DFT results

crystal & symmetry & system & method & result \\
\hline
orthorhombic Au₆Ag₂Ge (010) surface & Cmmm & 14.1 Å film & r²SCAN+SOC & average DOS within approximately ±0.2 eV of the Fermi level 0.359 states/eV per atom \\
tetragonal PdNiCu (110) surface & I4mm & 5.6 Å film & r²SCAN & average DOS within approximately ±0.2 eV of the Fermi level 0.834 states/eV per atom; near-E_F spin polarization -64.72 %; largest local magnetic moment (spin contribution) 1.082 Bohr magnetons \\
rhombohedral CrTiSiN (11-20) surface & R3m & 5.8 Å film & r²SCAN & average DOS within approximately ±0.2 eV of the Fermi level 0.512 states/eV per atom; near-E_F spin polarization -6.86 % \\
ZnIn8 & - & (100) film, about 10 Å thick ({110} on the underlying cubic axes) & PBEsol & average DOS within approximately ±0.2 eV of the Fermi level 0.474 states/eV per atom \\
monoclinic TiTa₂W₂Mo₄ (100) surface & C2/m & 12.8 Å film & BEEF-vdW & average DOS within approximately ±0.2 eV of the Fermi level 0.783 states/eV per atom \\
orthorhombic Sr₃PdP₄ & Immm & - & r²SCAN & average DOS within approximately ±0.2 eV of the Fermi level 0.213 states/eV per atom \\
W2Cr & Cmcm & (001) surface, 8.7 Å film & r²SCAN & average DOS within approximately ±0.2 eV of the Fermi level 0.874 states/eV per atom \\
KZrTe2 & - & (11-20) film, about 8 Å thick (on the ordered crystal's own axes) & HSE06 & average DOS within approximately ±0.2 eV of the Fermi level 0.384 states/eV per atom \\